| Compound | Case | Method | Remark | Result |
|---|---|---|---|---|
| Si$_{30}$B$_{8}$O$_{72}$ glass (a borosilicate with cation ratio B:Si = 4:15) | reaction B-O + H2 → B-H + H-O of one molecule with one B-O bond, for one 1.37 Å B–O bond chosen for a low-energy transition state, attacked B bonded to 3 O, leaving O bonded to 1 B and 1 Si with a bond angle of 125° | r2SCAN+rVV10 | this method missed its lab check on reaction energies; the glass is a bond-switching model; the attacked bond doesn't fully break | net reaction energy E$_{rxn}$ (reference: molecule in vacuum and empty glass matrix, negative values favorable) 0.88 eV |
| hydroxylated bixbyite Y2O3(111), with 3.1 bridging OH per nm² | reaction O-H* + Si2Cl6 → O-Si(SiCl3)Cl2* + HCl (first ligand exchange; SiCl3 = trichlorosilyl), 1.94 nm² cell | RPBE//r2SCAN+rVV10 | not checked against measurements; other bonds change too | E$_{rxn}$ (separated products vs. separated reactants) -0.33 eV; E$_{rxn}$ with the gaseous product still adsorbed, relative to the separated reactants -0.28 eV; E$_{des}$ (product) -0.04 eV |
| the reaction NH3* + O* → NH2* + OH* on Si-terminated ZrSi2(021) (axes c < a < b) | - | RPBE//rev-vdW-DF2 | not checked against measurements | Δ$_{r}$E for separately adsorbed species -0.45 eV |
| the reaction Si2H6* → SiH3SiH2* + H* on Si-terminated NbSi2(10-12) precovered with 13.7 Si per nm² | 1.53 nm² cell | r2SCAN+rVV10//rev-vdW-DF2 | not checked against measurements; the layer has a lower arrangement that the search missed | Δ$_{r}$E for separately adsorbed species -1.12 eV |
| hydroxylated wurtzite ZnO(0001), with 5.6 bridging OH per nm² | reaction OH* + N2H4 → NHNH2* + H2O (surface group's replacement), 1.08 nm² cell | r2SCAN+rVV10 | not checked against measurements; the polar slab has an unscreened field | energy of reaction from isolated reactants to isolated products, at the best site identified -0.34 eV |
| reaction EtCpH* → (EtCp)* + H* on Al-terminated NiAl(100) | EtCpH: 1-ethylcyclopentadiene | r2SCAN+rVV10//rev-vdW-DF2 | not checked against measurements | Δ$_{r}$E for separately adsorbed species -0.33 eV |
| NH$_{2}$/NH-terminated β-Si$_{3}$N$_{4}$(0001) (6.0 NH$_{2}$/nm², 6.0 NH/nm²) | etch step (*N)2(*NH)Si(SH) + HCl(g) → (*N)2(*NH)SiCl + H2S(g) (HCl replacing SH), A$_{cell}$ = 1.50 nm² | rev-vdW-DF2//r2SCAN+rVV10 | not checked against measurements | energy of reaction for infinitely separated reactants and products -0.33 eV; energy of reaction from infinitely separated reactants to surface-bound products prior to desorption -0.59 eV; energy required to desorb the volatile reaction product 0.26 eV |
| hydroxylated MgO(111), with 13.1 bridging OH per nm² | reaction O-H* + O-Mg(EtCp)* → (O)2Mg* + EtCpH (later ligand exchange; following O-H* + Mg(EtCp)2 → O-Mg(EtCp)* + EtCpH; the grafted Mg is bonded to one O and two OH of the surface), A$_{cell}$ = 0.91 nm² | HSE06-D3(BJ)//r2SCAN+rVV10 | not checked against measurements | ΔE$_{rxn}$ (to separated products) 2.96 eV |
| Si0.5Ge0.5(100)-(2×1), with one Cl on each dimer atom | etch step (*Si)GeCl3 → *SiCl + GeCl2(g) (GeCl2 leaving; once the site has reacted with 2 Cl2), at the Ge that starts bonded to Cl at 2.18, Cl at 2.18, Cl at 2.20, Cl at 2.77 and Si at 2.53 Å, whose 2.18 Å bond breaks, whose 2.53 Å bond breaks, 1.22 nm² cell | HSE06-D3(BJ)//r2SCAN+rVV10 with a ωB97M-V cluster correction | not checked against measurements; includes the strain of a crowded layer; may include the relief of strain in an etched pit; one random arrangement of the alloy; other bonds change too | energy of reaction to the adsorbed products, before desorption -0.69 eV |
| amorphous GeSe | reaction Ge-Se + CH3OH → Ge-OCH3 + H-Se of one molecule with one Ge-Se bond, at one 2.42 Å bond picked as typical, with the attacked Ge bonded to 3 Se and 1 Ge, and the leaving Se to 2 Ge at an angle of 93° to the bond | rev-vdW-DF2 on r2SCAN+rVV10 geometries | the same calculation in r2SCAN+rVV10 missed its lab check on reaction energies; a learned potential made the glass; other bonds change too | net reaction energy E$_{rxn}$ (reference: molecule in vacuum and empty glass matrix, negative values favorable) 1.64 eV |
| bond cleavage in MoP(PF$_{3}$)$_{4}$* yielding Mo(PF$_{3}$)$_{4}$* and P* on the Mo/N-terminated (001) facet of β-phase Mo$_{2}$N | - | rev-vdW-DF2 | this method puts whole depositions too far uphill; a pose with a barely broken bond is lower | Δ$_{r}$E for separately adsorbed species -1.05 eV |
| reaction SiH3CH3* → CH3* + SiH3* on Si-terminated PtSi(011) (axes b < a < c) precovered with 15.8 Si per nm² | slab cell with a surface area of 1.58 nm² | rev-vdW-DF2 | not checked against measurements; the surface itself rearranges; the layer rearranges into a lower form than its reference; the search may have missed a lower arrangement of the layer | Δ$_{r}$E for separately adsorbed species -1.29 eV |
| the reaction SiH3CH3* → SiH2CH3* + H* on Si-terminated NiSi2(111) precovered with 9.5 Cl per nm² | 1.15 nm² cell | RPBE//rev-vdW-DF2 | not checked against measurements; the surface itself rearranges; the layer rearranges into a higher form than its reference, and a lower one may exist | Δ$_{r}$E for separately adsorbed species 1.66 eV |
| Al(C$_{2}$H$_{5}$)$_{3}$* → Al(C$_{2}$H$_{5}$)$_{2}$* + C$_{2}$H$_{5}$* on Al/Ru-terminated RuAl(110) | - | optB88-vdW//rev-vdW-DF2 | this method puts whole depositions too far uphill | Δ$_{r}$E for separately adsorbed species -0.17 eV |
| elementary step TiBr$_{4}$(ads) + SiH$_{3}$(ads) → TiBr$_{3}$(ads) + SiH$_{3}$Br(ads) on Si/Ti-terminated C54 TiSi$_{2}$(131) (a < b < c axis setting) | - | RPBE//rev-vdW-DF2 | this method puts whole depositions too far uphill | Δ$_{r}$E for separately adsorbed species -0.09 eV |
| reaction Mo((CH3)3CN)(N(CH3)2)2* → Mo((CH3)3CN)(N(CH3)2)* + N(CH3)2* on Mo/Si-terminated tetragonal MoSi2(110) | - | RPBE//rev-vdW-DF2 | this method puts whole depositions too far uphill | Δ$_{r}$E for separately adsorbed species -0.18 eV |